Simulation summary

[r2SCAN] intermetallic CoNi6Pt5 (space group Immm): magnetization M = 0.7 Bohr magnetons per atom